First-principles data

r²SCAN gives Re4 Ta3 Zr1 [Im-3m, #229] a density of 17.29 g/cm³, a cohesive energy of 7.90 eV/atom and a states at Fermi level of 0.598 per eV per atom.

r²SCAN predicts that Ni3 Ta2 Zn1 [P63/mmc, #194] has a density of 12.77 g/cm³, an energy above competing phases of 68 meV/atom, a cohesive energy of 5.44 eV/atom and a states at Fermi level of 0.77 per eV per atom.

r²SCAN+rVV10 gives Cl1 F2 In3 [R3, #146] a density of 4.92 g/cm³, an energy above competing phases of 91 meV/atom and a cohesive energy of 3.35 eV/atom.

r²SCAN gives A-type Y2O3 a density of 5.54 g/cm³, an energy above competing phases of 55 meV/atom and a cohesive energy of 7.17 eV/atom. When Y2O3 (Ia-3) is measured, the cohesive energy is 6.92 eV per atom. When Y2O3 (cubic, Mn2O3 type, Ia-3) is measured, the density is 5.01 g/cm³ (X-ray cell dimensions).

r²SCAN gives rock salt ScSb a density of 5.44 g/cm³, a cohesive energy of 4.41 eV/atom and a states at Fermi level of 0.144 per eV per atom. As measured, it has a cohesive energy of 774 kJ/mol (heats of formation).

r²SCAN predicts that Ga2 O7 Ti2 [P2/m, #10] has a density of 4.84 g/cm³, an energy above competing phases of 11 meV/atom and a cohesive energy of 5.93 eV/atom.

r²SCAN gives CoN [F-43m] a density of 6.30 g/cm³, an energy above competing phases of 119 meV/atom, a cohesive energy of 4.65 eV/atom and a states at Fermi level of 0.47 per eV per atom.

r²SCAN gives ErAl3 [Pm-3m] a density of 5.54 g/cm³, an energy above competing phases of -19 meV/atom and a states at Fermi level of 0.27 per eV per atom. As measured, it has a density of 5.498 g/cm³ (X-ray density).

r²SCAN predicts that LaAl12O19 [P63/mmc] has a density of 4.27 g/cm³, an energy above competing phases of 69 meV/atom, a cohesive energy of 6.41 eV/atom and a states at Fermi level of 0.11 per eV per atom.

r²SCAN gives Al1 Hf2 N1 [R-3m, #166] a density of 10.53 g/cm³, an energy above competing phases of 104 meV/atom, a cohesive energy of 6.38 eV/atom and a states at Fermi level of 0.33 per eV per atom.

r²SCAN predicts that Be1 Ni1 Rh1 Si1 [Pmmm, #47] has a density of 7.61 g/cm³, a cohesive energy of 5.22 eV/atom and a states at Fermi level of 0.327 per eV per atom.

r²SCAN predicts that B3 V2 [Cmcm, #63] has a density of 5.42 g/cm³, an energy above competing phases of 2 meV/atom, a cohesive energy of 6.43 eV/atom and a states at Fermi level of 0.39 per eV per atom.

r²SCAN gives HfWC2 [P63/mmc] a density of 14.35 g/cm³, an energy above competing phases of 18 meV/atom, a cohesive energy of 8.00 eV/atom and a states at Fermi level of 0.03 per eV per atom.

r²SCAN gives In1 O4 Sr1 Tl1 [P21/m, #11] a density of 8.04 g/cm³, an energy above competing phases of 6 meV/atom and a cohesive energy of 4.38 eV/atom.

r²SCAN predicts that Mo2 Ni3 P1 [Fd-3m, #227] has a density of 8.20 g/cm³, an energy above competing phases of 629 meV/atom, a cohesive energy of 4.47 eV/atom and a states at Fermi level of 1.06 per eV per atom. In the lab, Mo2 Ni3 P1 (MgZn2 type, P63/mmc) shows a density of 9.15 g/cm³ (X-ray density, X-ray diffraction).

GGA-PBEsol gives Al5 Hf1 Ni3 Ta3 [Cm, #8] a density of 9.94 g/cm³, an energy above competing phases of 34 meV/atom and a states at Fermi level of 0.95 per eV per atom.

r²SCAN gives O1 Tc2 Ti4 [Fd-3m, #227] a density of 6.87 g/cm³, an energy above competing phases of 107 meV/atom, a cohesive energy of 5.92 eV/atom and a states at Fermi level of 0.52 per eV per atom.

GGA-PBEsol predicts that Hf4 In3 O12 [R3, #146] has a density of 8.91 g/cm³, an energy above competing phases of 117 meV/atom and a states at Fermi level of 0.24 per eV per atom.

r²SCAN predicts that Bi2 Ca2 O7 [Imma, #74] has a density of 6.52 g/cm³, an energy above competing phases of -19 meV/atom and a cohesive energy of 4.46 eV/atom.

r²SCAN gives Ta7C3 [P63] a density of 15.05 g/cm³, an energy above competing phases of 96 meV/atom, a cohesive energy of 8.39 eV/atom and a states at Fermi level of 0.31 per eV per atom.

r²SCAN predicts that Bi1 Ga1 Ge7 O18 [P-1, #2] has a density of 6.73 g/cm³, an energy above competing phases of 43 meV/atom and a cohesive energy of 4.78 eV/atom.

r²SCAN gives Ti4Co2O [Fd-3m] a density of 6.11 g/cm³, an energy above competing phases of 22 meV/atom, a cohesive energy of 5.50 eV/atom and a states at Fermi level of 0.73 per eV per atom.

r²SCAN gives Hf10 Ni1 Sb4 Sn1 [I422, #97] a density of 12.23 g/cm³, an energy above competing phases of 24 meV/atom, a cohesive energy of 5.63 eV/atom and a states at Fermi level of 0.61 per eV per atom.

r²SCAN gives YRe4Si2 [Cmmm] a density of 12.76 g/cm³, an energy above competing phases of 37 meV/atom, a cohesive energy of 6.71 eV/atom and a states at Fermi level of 0.64 per eV per atom.

r²SCAN+rVV10 gives Cd3 S2 Te1 [Fdd2, #43] a density of 5.25 g/cm³, an energy above competing phases of 23 meV/atom and a cohesive energy of 2.78 eV/atom.

r²SCAN predicts that KBeAs [C2/m] has a density of 2.79 g/cm³, an energy above competing phases of -103 meV/atom and a cohesive energy of 3.06 eV/atom.

r²SCAN+rVV10 gives w-BN [P63mc] a density of 3.50 g/cm³, an energy above competing phases of 55 meV/atom and a cohesive energy of 6.88 eV/atom. Experimentally, BN (P63mc) has a density of 3.47 g/cm³ (wurtzite, calculated from X-ray data). Experimentally, BN (cubic, F-43m) has a cohesive energy of 6.5 eV per atom (corrected for zero-point energy).

GGA-PBEsol gives Ho3Pt2Al4 [P-62m] a density of 9.38 g/cm³, an energy above competing phases of 83 meV/atom and a states at Fermi level of 0.40 per eV per atom.

r²SCAN gives La1 Na1 O2 [I41/amd, #141] a density of 4.90 g/cm³, an energy above competing phases of -68 meV/atom and a cohesive energy of 5.56 eV/atom.

r²SCAN+rVV10 predicts that As3 Sb4 [R-3m, #166] has a density of 6.32 g/cm³, an energy above competing phases of 18 meV/atom, a cohesive energy of 2.89 eV/atom and a states at Fermi level of 0.10 per eV per atom.

r²SCAN gives Be1 C1 Nb3 [Cmcm, #63] a density of 7.22 g/cm³, an energy above competing phases of -11 meV/atom, a cohesive energy of 6.58 eV/atom and a states at Fermi level of 0.46 per eV per atom.

r²SCAN+rVV10 gives Y3N2 [R-3m] a density of 5.34 g/cm³, an energy above competing phases of 32 meV/atom, a cohesive energy of 6.12 eV/atom and a states at Fermi level of 0.39 per eV per atom.